Simulation summary

Formula & Symmetry & Case & Theory & Result \\
\hline
In2Al3GaAs4P2 & Cm & - & DD-RSH-CAM & computed min. direct gap 1.477 eV \\
CdMgS$_2$ & I4$_1$/amd, no. 141 & - & HSE06 hybrid DFT & computed min. direct gap 2.538 eV \\
HgMg$_4$S$_2$Se$_3$ & R3m, no. 160 & +2.4% shear strain between [11-20] and [0001] & HSE06 hybrid DFT & computed min. direct gap 1.689 eV; strain energy 0.732 meV/atom; shear component of the stress tensor 0.384 GPa \\
K2NaP & F-43m & - & HSE06 hybrid DFT & computed min. direct gap 1.584 eV \\
Au$_2$BaGeSe$_4$ & I222, no. 23 & on the lattice of BaAu2SiSe4 & HSE06 hybrid DFT & computed min. direct gap 1.231 eV \\
PtZr2S3Se3 & P3m1 & - & r2SCAN+rVV10 & computed min. direct gap 1.203 eV \\
Ga4B3P7 & R3m & on the lattice of Ga4B3As7 & HSE06 hybrid DFT & computed min. direct gap 1.470 eV \\
LiNbOsSn & F-43m & - & DFT (PBEsol) & computed min. direct gap 1.356 eV \\
SnPb$_3$MgS$_5$ & R3m, no. 160 & -3.6% uniaxial strain along [0001] & rVV10 & computed min. direct gap 0.203 eV \\
CdLiRbO$_2$ & C2/m, no. 12 & - & r2SCANh & computed min. direct gap 2.508 eV \\
AlGa$_2$InP$_4$ & P3m1, no. 156 & - & HSEsol & computed min. direct gap 1.795 eV \\
B$_5$N$_4$Sb & I$\bar{4}$, no. 82 & - & RS-DDH & computed min. direct gap 4.040 eV \\